Computed values

At the r2SCAN ΔSCF on r2SCAN+rVV10 geometries level, a C atom (in C11H24N3Zr; bonded to H, 2 C and Zr; one of 5 alike) of reacted ZrCp(NMe2)3 (turned into C11H24N3Zr (with H from the slab, on O)) on (101) face of alpha-cristobalite SiO2 carrying 4.9 hydroxyls per square nanometre as single silanols (surface concentration Γ = 0.61 nm⁻²) (remark: not checked against measurements; other products may be lower) shows a core-level C 1s binding-energy shift (relative to C bonded to H, 2 C and Zr in gaseous ZrCp(NMe2)3) of 0.55 eV, an initial-state part of the C 1s shift (relative to C bonded to H, 2 C and Zr in gaseous ZrCp(NMe2)3) of 1.10 eV and a final-state (screening) part of the C 1s shift (relative to C bonded to H, 2 C and Zr in gaseous ZrCp(NMe2)3) of -0.55 eV.